{"compound": "PrPtSi", "space_group": "I4_1md, #109", "system": "hydrogen interstitial defect (H_{i})", "method": "r²SCAN", "remark": "4f moments left out", "binding energy of one added H atom [eV]": 0.22, "volume that one added H atom takes up [Å³]": 0.2, "change of the cell's net moment with one H atom added [μB]": 0.00}
{"compound": "La2PtGe", "space_group": "P2_1/m, #11", "system": "hydrogen interstitial defect (H_{i})", "method": "r²SCAN", "binding energy of one added H atom [eV]": 0.55, "volume that one added H atom takes up [Å³]": -0.8, "change of the cell's net moment with one H atom added [μB]": 0.00}
{"compound": "SC16 GaAs", "system": "hydrogen interstitial defect (H_{i})", "method": "r²SCAN", "binding energy of one added H atom [eV]": -0.92, "volume that one added H atom takes up [Å³]": 1.3, "change of the cell's net moment with one H atom added [μB]": 0.00}
{"compound": "TiTaC2", "space_group": "R-3m", "system": "interstitial H", "method": "r²SCAN", "remark": "in a cell of 12 atoms", "binding energy of one added H atom [eV]": -1.32, "volume that one added H atom takes up [Å³]": 2.9}
{"compound": "MnPd7", "space_group": "Fm-3m, #225", "system": "hydrogen interstitial defect (H_{i})", "method": "r²SCAN", "binding energy of one added H atom [eV]": 0.07, "volume that one added H atom takes up [Å³]": 2.5, "change of the cell's net moment with one H atom added [μB]": -0.93, "net moment lost on adding one H atom [μB]": 0.93}
{"compound": "Mo3Ir3Pt", "space_group": "P6_3/m, #176", "system": "hydrogen interstitial defect (H_{i})", "method": "r²SCAN+rVV10", "binding energy of one added H atom [eV]": -0.39, "volume that one added H atom takes up [Å³]": 2.2, "change of the cell's net moment with one H atom added [μB]": 0.00}
{"compound": "ThFe5", "space_group": "P6/mmm", "system": "interstitial H", "method": "r²SCAN", "binding energy of one added H atom [eV]": 0.26, "volume that one added H atom takes up [Å³]": 2.1, "change of the cell's net moment with one H atom added [μB]": -0.01, "net moment lost on adding one H atom [μB]": 0.01}
{"compound": "Lu6Nb3C8", "space_group": "P-31m, #162", "system": "hydrogen interstitial defect (H_{i})", "method": "r²SCAN", "binding energy of one added H atom [eV]": 1.42, "volume that one added H atom takes up [Å³]": -1.3, "change of the cell's net moment with one H atom added [μB]": -0.84}
{"compound": "Ti16Os16Ir16Ga15Ge", "space_group": "I-42m, #121", "system": "hydrogen interstitial defect (H_{i})", "method": "r²SCAN", "binding energy of one added H atom [eV]": -1.13, "volume that one added H atom takes up [Å³]": 4.0, "change of the cell's net moment with one H atom added [μB]": 0.00}
{"compound": "Ta2GaN", "space_group": "P6_3/mmc, #194", "system": "hydrogen interstitial defect (H_{i})", "method": "r²SCAN", "binding energy of one added H atom [eV]": -0.63, "volume that one added H atom takes up [Å³]": 2.4, "change of the cell's net moment with one H atom added [μB]": 0.00}
{"compound": "Ta2NbAl3B12", "space_group": "P6/mmm, #191", "system": "hydrogen interstitial defect (H_{i})", "method": "r²SCAN", "remark": "in a cell of 18 atoms", "binding energy of one added H atom [eV]": -1.87, "volume that one added H atom takes up [Å³]": 3.8}
{"compound": "Sc2Mg7Sn", "space_group": "P4/mmm, #123", "system": "hydrogen interstitial defect (H_{i})", "method": "r²SCAN", "binding energy of one added H atom [eV]": 0.91, "volume that one added H atom takes up [Å³]": -2.0, "change of the cell's net moment with one H atom added [μB]": 0.46}
{"compound": "TbGa3", "space_group": "P6_3/mmc, #194", "system": "hydrogen interstitial defect (H_{i})", "method": "r²SCAN", "remark": "4f moments left out", "binding energy of one added H atom [eV]": -0.50, "volume that one added H atom takes up [Å³]": 1.8, "change of the cell's net moment with one H atom added [μB]": 0.00}
{"compound": "InAl3O6", "space_group": "R3", "system": "interstitial H", "method": "SCAN", "remark": "in a cell of 20 atoms, may include the filling of a band", "binding energy of one added H atom [eV]": -2.53}
{"compound": "Ta4MoC5", "space_group": "P6_3/mmc, #194", "system": "hydrogen interstitial defect (H_{i})", "method": "r²SCAN", "binding energy of one added H atom [eV]": -1.61, "volume that one added H atom takes up [Å³]": 2.4, "change of the cell's net moment with one H atom added [μB]": 0.00}
{"compound": "MgBeSn2P4", "space_group": "I-4, #82", "system": "hydrogen interstitial defect (H_{i})", "method": "r²SCAN", "remark": "may include the filling of a band", "binding energy of one added H atom [eV]": -1.47}
{"compound": "TaNbC2", "space_group": "P6_3/mmc, #194", "system": "hydrogen interstitial defect (H_{i})", "method": "r²SCAN", "binding energy of one added H atom [eV]": -0.97, "volume that one added H atom takes up [Å³]": 2.2, "change of the cell's net moment with one H atom added [μB]": 0.00}
{"compound": "Lu5MgAl5SiO18", "space_group": "P-1", "system": "interstitial H", "method": "r²SCAN", "binding energy of one added H atom [eV]": -3.30, "volume that one added H atom takes up [Å³]": 5.0, "change of the cell's net moment with one H atom added [μB]": 1}
{"compound": "KRh6As4", "space_group": "P-6m2", "system": "interstitial H", "method": "LDA", "binding energy of one added H atom [eV]": -0.32, "volume that one added H atom takes up [Å³]": 3.0, "change of the cell's net moment with one H atom added [μB]": 0.00}
{"compound": "UNiSi2", "space_group": "Cmcm", "system": "interstitial H", "method": "r²SCAN", "binding energy of one added H atom [eV]": -0.02, "volume that one added H atom takes up [Å³]": 0.7, "change of the cell's net moment with one H atom added [μB]": 0.06}
{"compound": "Ni6IrCu", "space_group": "Fm-3m, #225", "system": "hydrogen interstitial defect (H_{i})", "method": "r²SCAN", "binding energy of one added H atom [eV]": -0.08, "volume that one added H atom takes up [Å³]": 1.2, "change of the cell's net moment with one H atom added [μB]": -1.3, "net moment lost on adding one H atom [μB]": 1.30}
{"compound": "Mn6Fe4Ge5Si", "space_group": "Cm", "system": "interstitial H", "method": "r²SCAN", "binding energy of one added H atom [eV]": -0.22, "volume that one added H atom takes up [Å³]": 2.4, "change of the cell's net moment with one H atom added [μB]": 1.78, "net moment lost on adding one H atom [μB]": -1.78}
{"compound": "CaYPt", "space_group": "Pnma, #62", "system": "hydrogen interstitial defect (H_{i})", "method": "r²SCAN", "binding energy of one added H atom [eV]": 0.49, "volume that one added H atom takes up [Å³]": 1.5, "change of the cell's net moment with one H atom added [μB]": 0.00}
{"compound": "HoRh2P2", "space_group": "P4/nmm, #129", "system": "hydrogen interstitial defect (H_{i})", "method": "r²SCAN", "remark": "4f moments left out", "binding energy of one added H atom [eV]": -0.74, "volume that one added H atom takes up [Å³]": 2.5, "change of the cell's net moment with one H atom added [μB]": 0.00}
{"compound": "Sc10Nb6C15", "space_group": "Im-3m, #229", "system": "hydrogen interstitial defect (H_{i})", "method": "r²SCAN", "binding energy of one added H atom [eV]": 1.49, "volume that one added H atom takes up [Å³]": -1.1, "change of the cell's net moment with one H atom added [μB]": -0.62}
{"compound": "LiPN2", "space_group": "I-42d, #122", "system": "hydrogen interstitial defect (H_{i})", "method": "r²SCAN", "remark": "in a cell of 24 atoms", "binding energy of one added H atom [eV]": -3.18, "volume that one added H atom takes up [Å³]": 3.5}
{"compound": "PtSnTe", "space_group": "Pbca, #61", "system": "hydrogen interstitial defect (H_{i})", "method": "r²SCAN", "binding energy of one added H atom [eV]": -0.84, "volume that one added H atom takes up [Å³]": 8.0, "change of the cell's net moment with one H atom added [μB]": 0.00}
{"compound": "Sc6V26C27", "space_group": "Pm-3m, #221", "system": "hydrogen interstitial defect (H_{i})", "method": "r²SCAN", "binding energy of one added H atom [eV]": 1.37, "volume that one added H atom takes up [Å³]": -0.9, "change of the cell's net moment with one H atom added [μB]": -0.01}
{"compound": "HfNbMoN3", "space_group": "R3, #146", "system": "hydrogen interstitial defect (H_{i})", "method": "r²SCAN", "binding energy of one added H atom [eV]": -1.04, "volume that one added H atom takes up [Å³]": 2.6, "change of the cell's net moment with one H atom added [μB]": 0.00}
{"compound": "Er6Pd2Pt", "space_group": "P-62m", "system": "interstitial H", "method": "BEEF-vdW", "remark": "4f moments left out", "binding energy of one added H atom [eV]": 0.51, "volume that one added H atom takes up [Å³]": 2.0, "change of the cell's net moment with one H atom added [μB]": 0.00}
{"compound": "W35C37", "space_group": "Amm2, #38", "system": "hydrogen interstitial defect (H_{i})", "method": "r²SCAN", "binding energy of one added H atom [eV]": 0.94, "volume that one added H atom takes up [Å³]": -0.1, "change of the cell's net moment with one H atom added [μB]": 0.00}
{"compound": "W2Be3Si", "space_group": "R-3m, #166", "system": "hydrogen interstitial defect (H_{i})", "method": "r²SCAN", "binding energy of one added H atom [eV]": -1.43, "volume that one added H atom takes up [Å³]": 3.0, "change of the cell's net moment with one H atom added [μB]": 0.00}